DFT results

compound  symmetry  case  theory  result
ZrTiC2  P-3m1  on the lattice of ZrTiN2  r2SCAN meta-GGA  electronic DOS in a window of about ±0.2 eV centered on the Fermi energy 0.146 states/eV per atom
ordered Sn₀.₂₅Ge₀.₇₅  R3m  +0.5% (0001) biaxial strain  HSE06 hybrid DFT  electronic DOS in a window of about ±0.2 eV centered on the Fermi energy 0.019 states/eV per atom
SrAg2Si2  I4/mmm  on the lattice of SrAg2Zn2  r²SCAN+rVV10  electronic DOS in a window of about ±0.2 eV centered on the Fermi energy 0.334 states/eV per atom
TiNbCuAl₅  P4/mmm  -  HSE06 hybrid DFT  electronic DOS in a window of about ±0.2 eV centered on the Fermi energy 0.479 states/eV per atom
Sc₂SiTe  R-3m  +2% (10-10) biaxial strain  r2SCAN meta-GGA  electronic DOS in a window of about ±0.2 eV centered on the Fermi energy 0.158 states/eV per atom; average v_F 5.409 10⁵ m/s; elastic strain energy 7.507 meV/atom; average in-plane stress (tensile positive) 2.566 GPa
Sr₃InO  Pm-3m  -1% (001) biaxial strain  BEEF-vdW  electronic DOS in a window of about ±0.2 eV centered on the Fermi energy 0.897 states/eV per atom; elastic strain energy 0.702 meV/atom; average in-plane stress (tensile positive) -0.397 GPa
HfNi₆Sn  P4/mmm  -  HSE06 hybrid DFT  electronic DOS in a window of about ±0.2 eV centered on the Fermi energy 0.175 states/eV per atom
Sc₂In₂C  R-3m  -  r2SCAN meta-GGA  electronic DOS in a window of about ±0.2 eV centered on the Fermi energy 0.449 states/eV per atom; Drude ħω_p (rms average over x, y and z) 4.634 eV; bare in-plane plasma frequency ω_p,ab 5.591 eV; Drude ħω_p (c-axis component) 1.384 eV; orientation-averaged ρλ product 18.33 10⁻¹⁶ Ω m²; (ρλ)_ab 12.92 10⁻¹⁶ Ω m²